First-principles data

Q: What does DD-PBE0 on HSE06 geometries give for Co_Si in diamond cubic Si (charge 0, spin 1/2, about C3v symmetry, nucleus: Co with 4 Si at 2.31 to 2.33 Å, part of the defect and with the most spin) (remark: not fully relaxed; may be spin-contaminated)?
A: The net spin on the atom (in its Voronoi cell) is 0.992 electrons.

Task: estimate the HSE result for a nearest-neighbor B_Si–O_C pair in 4H-SiC (4H polytype, charge 0, spin 1/2, on the hexagonal site of C and the quasi-cubic site of Si, about Cs symmetry, nucleus: Si with 1 O at 1.85 Å and 3 C at 1.85 to 1.86 Å, 3.6 Å from the atom with the most spin, mean of 2 alike).
Answer: net spin on the atom (in its Voronoi cell) 0.035 electrons, net s spin on the atom (in its PAW sphere) 0.002 electrons, net p spin on the atom (in its PAW sphere) 0.011 electrons and net d spin on the atom (in its PAW sphere) 0.002 electrons

Task: estimate the PBEsol on HSE06 geometries result for v_Hf in baddeleyite-type HfO2 (charge -1, spin 1/2, about C1 symmetry, nucleus: Hf with 7 O at 1.91 to 2.73 Å, 2.73 Å from the atom with the most spin) (remark: the state is in doubt).
Answer: net spin on the atom (in its Voronoi cell) -0.004 electrons

Q: What does PBEsol on HSE06 geometries give for a nearest-neighbor v_Si–Li_i pair in low quartz (SiO2) (charge -2, spin 1/2, about C1 symmetry, nucleus: Si with 4 O at 1.60 to 1.64 Å, 1.6 Å from the atom with the most spin) (remark: HSE06, which gave the structure, may spread the hole too far)?
A: The net spin on the atom (in its Voronoi cell) is 0.006 electrons.

Q: What does r²SCAN on HSE06 geometries give for Ge_Zr in baddeleyite (ZrO2) (charge +1, spin 1/2, about C1 symmetry, nucleus: O with 4 Zr at 2.15 to 2.29 Å, 2.53 Å from the atom with the most spin)?
A: The net spin on the atom (in its Voronoi cell) is 0.026 electrons.

Q: What does DD-PBE0 on HSE06 geometries give for a nearest-neighbor v_Ge–v_Ge pair in alpha-Ge (at the measured lattice, charge -3, spin 1/2, about C1 symmetry, nucleus: Ge with 3 Ge at 2.49 to 2.52 Å, with the most spin) (remark: probably depends on the cell's size; sensitive to the k-mesh)?
A: The net spin on the atom (in its Voronoi cell) is 0.123 electrons.

Q: What does HSE give for v_Sn in tetragonal rutile SnO2 (charge -2, spin 1, about Ci symmetry, nucleus: Sn with 6 O at 1.96 to 2.10 Å, 3.83 Å from the atom with the most spin, mean of 2 alike) (remark: this charge is never the stable one)?
A: The net spin on the atom (in its Voronoi cell) is 0.000 electrons.

Task: estimate the r²SCAN on HSE06 geometries result for a vacancy of Ge next to a vacancy of Si in zinc-blende SiGe in F-43m (an ordered alloy, charge -2, spin 1, about Cs symmetry, nucleus: Ge with 3 Si at 2.41 to 2.44 Å, 3.41 Å from the atom with the most spin).
Answer: net spin on the atom (in its Voronoi cell) 0.236 electrons

Task: estimate the PBEsol on HSE06 geometries result for a nearest-neighbor Al_Si–C_N pair in beta-Si3N4 (charge +1, spin 1/2, on the N site with 3 Si at a mean 1.73 Å, about C1 symmetry, nucleus: Si with 3 N at 1.71 to 1.73 Å and 1 C at 1.93 Å, 1.93 Å from the atom with the most spin, the higher in isotropic coupling's size of 2 such).
Answer: net spin on the atom (in its Voronoi cell) 0.004 electrons

Task: estimate the r²SCAN on HSE06 geometries result for a nearest-neighbor v_O–H_i pair in ordered Hf0.5Zr0.5O2 in Pc (polar orthorhombic phase, Hf and Zr in alternate (001) planes, charge -2, spin 1/2, on the O site with 1 Hf and 2 Zr at a mean 2.11 Å, about C1 symmetry, nucleus: Zr with 1 H at 2.10 Å and 6 O at 2.10 to 2.75 Å, 3.17 Å from the atom with the most spin).
Answer: net spin on the atom (in its Voronoi cell) 0.276 electrons

Q: What does PBEsol on HSE06 geometries give for a nearest-neighbor N_O–H_i pair in HfSiO4 in I41/amd (charge -1, spin 1/2, about C1 symmetry, nucleus: Hf with 8 O at 2.18 to 2.31 Å, with the most spin) (remark: this charge is never the stable one; not a gapped ground state in this method)?
A: The net spin on the atom (in its Voronoi cell) is 0.379 electrons.

Task: estimate the r²SCAN on HSE06 geometries result for a nearest-neighbor N_O–N_O pair in InGaZnO4 in P2/m (Ga and Zn ordered in rows, charge +3, spin 1/2, on the O site with 2 Ga and 2 Zn at a mean 1.99 Å and the O site with 1 Ga and 3 In at a mean 2.15 Å, about Cs symmetry, nucleus: Ga with 3 O at 1.80 to 1.83 Å and 1 N at 1.98 Å, 2.47 Å from the atom with the most spin).
Answer: net spin on the atom (in its Voronoi cell) 0.051 electrons

Task: estimate the DD-PBE0 on HSE06 geometries result for a nearest-neighbor O_As–v_Ga pair in ZB GaAs (charge -1, spin 1/2, about Cs symmetry, nucleus: Ga with 4 As at 2.43 to 2.48 Å, 2.43 Å from the atom with the most spin, mean of 2 alike).
Answer: net spin on the atom (in its Voronoi cell) 0.009 electrons

Q: What does DD-PBE0 on HSE06 geometries give for P_O in α-Al2O3 in R-3c (charge 0, spin 1/2, about C2 symmetry, nucleus: P with 4 Al at 2.12 to 2.24 Å, part of the defect and with the most spin)?
A: The net spin on the atom (in its Voronoi cell) is 0.644 electrons.

Task: estimate the DD-PBE0 on HSE06 geometries result for Cu_Ti in anatase (TiO2) (charge -2, spin 1/2, about C2v symmetry, nucleus: Ti with 6 O at 1.83 to 2.02 Å, 2.99 Å from the atom with the most spin, mean of 4 alike).
Answer: net spin on the atom (in its Voronoi cell) -0.001 electrons

Task: estimate the DD-PBE0 on HSE06 geometries result for Ti_i in wurtzite GaN in P63mc (charge +1, spin 3/2, about C3v symmetry, nucleus: Ti with 6 N at 2.18 to 2.38 Å and 6 Ga at 2.34 to 2.56 Å, part of the defect and with the most spin) (remark: the ground state is unsure).
Answer: net spin on the atom (in its Voronoi cell) 1.907 electrons